DFT results

HSE06 predicts that W on In's site next to a vacancy of Zn in InGaZnO4 in P2/m (Ga and Zn ordered in rows, charge +2, spin 1/2, on the In site with 6 O at a mean 2.19 Å, about C1 symmetry, nucleus: Ga with 5 O at 1.87 to 2.18 Å, 1.87 Å from the atom with the most spin) (remark: not fully relaxed; the isotropic part lacks core polarization) has a gallium-69 hyperfine parameter along the principal axis of weakest coupling of -101 MHz, an intermediate-magnitude principal value of the ⁶⁹Ga hyperfine tensor of -102 MHz and a ⁶⁹Ga A-tensor eigenvalue of largest magnitude of -104 MHz. HSE06 gives C_i in ZB GaAs (charge +1, spin 1/2, about C2v symmetry, nucleus: Ga with 4 As at 2.43 to 2.46 Å, 3.47 Å from the atom with the most spin, mean of 4 alike) (remark: the isotropic part lacks core polarization) a gallium-69 hyperfine parameter along the principal axis of weakest coupling of 106 MHz, an intermediate-magnitude principal value of the ⁶⁹Ga hyperfine tensor of 106 MHz and a ⁶⁹Ga A-tensor eigenvalue of largest magnitude of 133 MHz. HSE06 gives Mn_Ga in β-Ga2O3 in C2/m (charge +1, spin 3/2, on the Ga site with 6 O at a mean 2.00 Å, about Cs symmetry, nucleus: Ga with 4 O at 1.82 to 1.87 Å, 3.35 Å from the atom with the most spin, mean of 2 alike) (remark: the isotropic part lacks core polarization) a gallium-69 hyperfine parameter along the principal axis of weakest coupling of 8.04 MHz, an intermediate-magnitude principal value of the ⁶⁹Ga hyperfine tensor of 8.34 MHz and a ⁶⁹Ga A-tensor eigenvalue of largest magnitude of 10.8 MHz. HSE06 gives Fe_i in α-GaN (charge +2, spin 2, about Cs symmetry, nucleus: Ga with 4 N at 1.93 to 1.98 Å, 4.06 Å from the atom with the most spin, mean of 2 alike) (remark: the isotropic part lacks core polarization) a gallium-69 hyperfine parameter along the principal axis of weakest coupling of 19.0 MHz, an intermediate-magnitude principal value of the ⁶⁹Ga hyperfine tensor of 19.1 MHz and a ⁶⁹Ga A-tensor eigenvalue of largest magnitude of 23.9 MHz. HSE06 predicts that a vacancy of P in zinc-blende GaP in F-43m (charge -2, spin 1/2, about C2 symmetry, nucleus: Ga with 3 P at 2.39 to 2.58 Å and 1 Ga at 2.73 Å, 3.25 Å from the atom with the most spin, mean of 2 alike) (remark: this charge is never the stable one; rough, as it's sensitive to the k-mesh; the isotropic part lacks core polarization) has a gallium-69 hyperfine parameter along the principal axis of weakest coupling of 347 MHz, an intermediate-magnitude principal value of the ⁶⁹Ga hyperfine tensor of 349 MHz and a ⁶⁹Ga A-tensor eigenvalue of largest magnitude of 381 MHz.